According to r2SCAN, Ga<sub>2</sub>B<sub>2</sub>AsBi<sub>3</sub> (space group C2) has a cell volume per atom of 23.6 Å³/atom.